DFT results

r²SCAN gives Li on the Cu site (Li_Cu) in CoCuAl₂ (space group Fm3̄m) (1 in 8) a density of states within about 0.4 eV of the Fermi level of 0.502 states/eV per atom.

PBEsol gives a Ru₂CuAl₆(100) slab (space group C2/m) (12.5 Å film) a work function of 3.96 eV.

r²SCAN predicts that Sn on the Ni site (Sn_Ni) in Ba₃NiO₄ (space group R3̄c) (1 in 4) has a net spin moment of the cell of 6 μB and a largest spin moment on one atom of 1.405 μB.

r²SCAN+rVV10 predicts that a RbCl₂F(110) slab (space group P4/mmm) (14.0 Å film) has an ionization potential of 6.38 eV.

HSE06 gives Rb₃LuP₂O₈ (space group P3̄m1) a calculated widest gap near the Fermi level of 6.553 eV and a calculated gap between filled and empty levels of 6.553 eV.

LDA predicts that a MnAu₂Ag(100) slab (space group I4̄m2) (4.0 Å film) has a largest spin moment on one atom of 4.092 μB.

r²SCAN gives a neutral Ga-on-Te antisite in ZnInGaSe3Te (space group P1) (35-atom cell) a calculated widest gap near the Fermi level of 0.612 eV and a calculated gap between filled and empty levels of 0.442 eV.

HSE12s predicts that the (001) surface of Ba2TaN3 (space group C2/c) (13.2 Å film) has a calculated band gap of 2.84 eV.

vdW-DF3-opt1 gives VWSi₄ (space group P4/mmm) a density of states within about 0.2 eV of the Fermi level of 0.310 states/eV per atom.

r²SCAN gives Sb on the Te site (Sb_Te) (next to 5 Ba and 1 Ca) in ordered Ba₀.₇₅Ca₀.₂₅Te (space group Cmmm) (1 in 16) a net spin moment of the cell of 1 μB.

HSE06 predicts that Sr on the Mg site (Sr_Mg) in post-perovskite magnesium metagermanate (1 in 6) has a lattice constant a of 2.856 Å, a lattice constant b of 9.559 Å, a lattice constant c of 7.006 Å, a mean distance from the doped site to its 8 nearest neighbours of 2.394 Å and a change in volume per atom of 5.472 %.

PBEsol predicts that In₅AlP₄Sb₂ (space group Cm) has a formation energy of -0.15 eV/atom.

r²SCAN predicts that In₄AlAs₃Sb₂ (space group R3m) has a lattice constant a of 4.383 Å, a lattice constant c of 53.98 Å, a density of 5.294 g/cm³, a mean distance to the nearest neighbour of 2.655 Å and a shortest distance between two atoms of 2.617 Å.

r²SCAN+D4 gives In substituting for Hg (next to 2 Cl) in K2Hg2SO3Cl4 (space group P21/m) (1 in 4) a substitution energy of -0.53 eV.

HSE06 predicts that a (100) film of MnPd₂Ga (about 8 Å thick ({110} on the underlying tetragonal axes)) (remark: doubtful) has a density of states within about 0.2 eV of the Fermi level of 0.317 states/eV per atom and a spin polarisation near the Fermi level of -6.36 %.

r²SCAN+SOC gives a Hf₄ZnAlN₂(112̄0) slab (space group P6̄m2) (8.0 Å film) a density of states within about 0.2 eV of the Fermi level of 0.534 states/eV per atom.

BLYP predicts that a neutral Sb interstitial in Nb2AlSb3 (space group P-4m2) (24-atom cell) has a density of states within about 0.4 eV of the Fermi level of 0.391 states/eV per atom.

PBEsol gives a CaBi₂O₄(010) slab (space group Fdd2) (8.9 Å film) an electron affinity of 2.65 eV.

PBEsol gives Si on the Al site (Si_Al) in gadolinium orthoaluminate perovskite (1 in 8) a net spin moment of the cell of 55 μB and a largest spin moment on one atom of 6.759 μB.

HSE06 predicts that a LaIr₄B₄(001) slab (space group P4₂/n) (5.9 Å film) has a density of states within about 0.2 eV of the Fermi level of 0.333 states/eV per atom.

HSE12s gives a Ra₂TlTaO₆(110) slab (space group Fm3̄m) (6.0 Å film) a calculated smallest direct gap of 2.034 eV.

PBEsol gives Mo substituting for Ta in Ta2CrMn3 (space group R-3m) (1 in 8) a density of states within about 0.4 eV of the Fermi level of 1.301 states/eV per atom, a spin polarisation near the Fermi level of 5.60 %, a net spin moment of the cell of 8.907 μB and a largest spin moment on one atom of 0.759 μB.

HSE06 gives a Ta₃Mo₂Rh(010) slab (space group Cmmm) (20.1 Å film) (remark: doubtful: it includes the strain energy of another functional's geometry) a surface energy of 3.59 J/m2.

PBEsol gives Se on the As site (Se_As) (site 1 of 3) in Ga₇BAs₄Sb₄ (space group Amm2) (1 in 8) (remark: doubtful) a substitution energy of 0.17 eV.

PBEsol gives a sheet of SrS2O6 (space group R3) (1 layer) an ionization potential of 8.20 eV.

HSE06 predicts that a HfTi₂SiO₈(010) slab (space group Cmm2) (9.7 Å film) has an electron affinity of 5.21 eV.

PBEsol predicts that a CaMnSb₂(100) slab (space group P4/nmm) (4.3 Å film) (remark: not the ground state) has a magnetic moment of 0.90 μB/atom.

PBEsol gives the (100) surface of Pb4SnSe5 (space group Immm) (8.6 Å film) an ionization potential of 4.50 eV.

PBEsol predicts that RhPt₃Zn₄ (space group P4/mmm) has an elastic constant C33 of 238.1 GPa, an elastic constant C44 of 104.3 GPa and a Poisson's ratio (Hill average) of 0.371.

HSE06 gives a BeHg₃Te₄(100) slab (space group I4̄2m) (12.6 Å film) (remark: doubtful: the cells may differ in a second way, such as a distortion that only some of them made, so their differences needn't come from the stated change) a mean distance to the nearest neighbour of 2.686 Å, a distance between the film's outermost nuclei of 13.59 Å and a shortest distance between two atoms of 2.431 Å.

r²SCAN gives BaAu₄Bi (space group F4̄3m) a formation energy of -0.40 eV/atom.

r²SCAN+SOC predicts that the (010) surface of Hf3Ti2C2N3 (space group Imm2) (8.9 Å film) (remark: doubtful: it includes the strain energy of another functional's geometry) has a surface energy of 1.62 J/m2.